DFT results

amorphous InGaZnO4 cooled from the melt at 270 K/ps, O atom (bonded to 2 In and 1 Ga at 1.83 to 2.16 Å), defect-free, quenched sample 2 | LAK on r2SCAN geometries (remark: such values missed their lab check; a learned potential made the glass) | NQCC C_Q for ¹⁷O 3.52 MHz
amorphous silicon nitride with 20 at.% incorporated H (SiN:H, simulated as Si44N62H26), reaction Si-H + NH3 → Si-NH2 + H2 of one molecule with one Si-H bond, at one 1.48 Å bond picked for a low transition state, with the attacked Si bonded to H at 1.48, N at 1.78, N at 1.81 and N at 1.82 Å, and the leaving H to 1 Si | PBE0-D3(BJ) on r2SCAN+rVV10 geometries (remark: the glass is a bond-switching model) | computed HOMO–LUMO gap at Γ of the initial molecule-free cell 5.20 eV | computed cell bandgap at the Γ point with the molecule adjacent, prior to reaction 5.19 eV | computed band gap Eg at Γ for the transition structure 4.65 eV | computed Γ-point band gap of the product supercell 5.21 eV
transition state for the gas-phase ligand-exchange reaction Al(C2H5)3 + AlH3 → AlH(C2H5)2 + AlH2(C2H5), singlet path, step 2 of 2 | ωB97X-D3(BJ) | Al–C separation for the bond created by the reaction 1.99 Å | MBO of the Al–C bond that forms in the reaction 0.91
otherwise clean Si(001)-2×1, reaction CH2CH(CH3)2* → H* + CH2C(CH3)2(g) (β-hydride elimination; the group's β H atom goes to a surface Si atom that is two bonds from its site) at the two atoms of one dimer (Si-CH2CH(CH3)2 and Si-H), 2.36 nm² cell | HSE06-D3(BJ)//r2SCAN+rVV10 (remark: not checked against measurements; a state with two lone dangling bonds may have a lower, spin-polarized form) | Ea 1.46 eV | reverse activation energy from the adsorbed products 0.52 eV | overall activation energy, largest rise from any state to a later one, with desorption included 1.91 eV
indium-doped SiGe (F-43m) with a dopant concentration of 7.3×10²⁰ atoms/cm³ (3.12% of the germanium replaced), ordered alloy, periodic array of neutral dopants, at the undoped r2SCAN lattice, no spin-orbit coupling | TASK on r2SCAN geometries (remark: not checked against measurements) | band velocity renormalization v/v_undoped at the Fermi surface (corrected for Brillouin-zone folding) 0.98 | spectral weight retained by the unfolded band at EF 82 % | relative In weight in the band's Fermi-surface states 7.3 % | pre-doping band weight on the replaced atom at EF 1.9 %
EtNH2 adsorbed on amorphous HfO2 with 6.7 OH per nm², coverage 0.84 per nm², intact | rev-vdW-DF2//r2SCAN+rVV10 (remark: not checked against measurements; one small patch, and a learned potential made the glass) | energy of adsorption, negative when adsorption is favorable -1.17 eV
sphalerite-type Ga0.75Sc0.25N with B occupying 12.5% of the cation sublattice, stress-free, one quasi-random Ga30Sc12B6N48 cell | r2SCAN+rVV10 (remark: not checked against measurements) | cell length a 4.499 Å
surface formed by adsorbing HCl on bare GaN(10-10) at an areal density of 6.1 nm⁻², reaction HCl(g) → HCl(surface, split or whole), 0.99 nm² cell | r2SCAN+rVV10 (remark: not checked against measurements) | ΔEr averaged over coverage from 0 to this value -3.02 eV | coverage-averaged reaction energy, 4.1 nm⁻² → this coverage -2.57 eV
quartz (O2Si) (#154), substitutional P on the Si site neighboring substitutional As on the Si site, charge -1, spin 1/2, about C1 symmetry, nucleus: P with 4 O at 1.45 to 1.57 Å, part of the defect, 3.87 Å from the atom with the most spin | HSE06 (remark: this charge is never the stable one; the isotropic part lacks core polarization) | ³¹P Fermi contact hyperfine constant 22.5 MHz | dipolar ³¹P hyperfine coupling T (A∥ = A_iso + 2T) 2.23 MHz
amorphous Al2O3 with 7.2 OH per 100 Å² of surface, reaction O-[C3H9Si]* + Ru(EtCp)2 → O-Ru(EtCp)* + [C3H9Si]EtCp (Ru(EtCp)2 = bis(ethylcyclopentadienyl)ruthenium) at a full inhibitor layer of (dimethylamino)trimethylsilane (bound by SiMe3(NMe2) + H* → SiC3H9* + C2H7N; 2.7 per nm²), less one molecule per cell,, 1.11 nm² cell, gas at 10 Pa | transition-state theory on ωB97M-V//r2SCAN+rVV10 (remark: not checked against measurements; one patch of a glass that a learned potential made; the slab has a lower form; with estimated vibrations) | log10 of the rate constant from the adsorbed state in s⁻¹ at 250 °C -24.7
gas-phase ion-pair formation e⁻ + GaMe(OiPr) → GaMe⁺ + OiPr⁻ + e⁻ | B2GP-PLYP-D3(BJ)//ωB97X-D3(BJ) (remark: not checked against measurements) | 0 K thermochemical limit for the reaction 8.45 eV
magnesium and hafnium co-doped zinc blende GaN, 8.33 at.% Mg and 8.33 at.% Hf on the cation sublattice, stress-free, one quasi-random Ga40Mg4Hf4N48 cell | r²SCAN (remark: not checked against measurements) | relative energy (wurtzite phase = 0) 17.9 meV per formula unit
gas-phase dissociative ionization e⁻ + GeMe2Br2 → GeMeBr2 + CH3⁺ + 2 e⁻ | B2GP-PLYP-D3(BJ)//ωB97X-D3(BJ) (remark: not checked against measurements) | 0 K thermochemical limit for the reaction 13.04 eV
the gas-phase silylation TaF5 + SiHCl3 → Ta(SiCl3)F4 + HF | transition-state theory with Eckart tunneling on ωB97M-V//ωB97X-D3(BJ) (remark: not checked against measurements) | log10(k∞/cm³ molecule⁻¹ s⁻¹) at 100 °C -39.9 | log10(k∞/cm³ molecule⁻¹ s⁻¹) at 200 °C -34.6 | log10(k∞/cm³ molecule⁻¹ s⁻¹) at 300 °C -31.1 | log10(k∞/cm³ molecule⁻¹ s⁻¹) at 400 °C -28.7
amorphous WO3, OH coverage 4.1 nm⁻² (native WOx model), reaction O-H* + Ru(cymene)(chd) → O-Ru(chd)(cymene·H)* (Ru(cymene)(chd) = (1,3-cyclohexadiene)(p-cymene)ruthenium), 1.46 nm² cell, gas at 10 Pa | transition-state theory on optB88-vdW//r2SCAN+rVV10 (remark: r2SCAN+rVV10 missed its lab check on sticking probabilities; a lower path may exist; an electron probably moves on adsorption; one patch of a glass that a learned potential made; the adsorbed molecule is an ion; the product can fall back, so it assumes a further step that takes 1 s) | log10 of the net rate per site in s⁻¹ at 150 °C, ignoring competing reactions -7.1 | log10 of the net rate per site in s⁻¹ at 250 °C, ignoring competing reactions -4.7 | log10 of the net rate per site in s⁻¹ at 350 °C, ignoring competing reactions -4.8 | log10 of the net rate per site in s⁻¹ at 450 °C, ignoring competing reactions -6.2
gaseous IrS, name: iridium monosulfide | ωB97M-V//ωB97X-D3(BJ) | Ir 6s character of the orbital vacated on vertical ionization 49 % | Ir 5d character of the orbital vacated on vertical ionization 41 % | S 3p character of the orbital vacated on vertical ionization 10 % | RMS radius of the orbital vacated by vertical ionization 1.5 Å